1. trigonal Te (P3121), interstitial F: DD-RSH-CAM nearest-neighbour F–Te distance, charge state +1 2.13 Å, nearest-neighbour F–Te distance, charge state -1 2.38 Å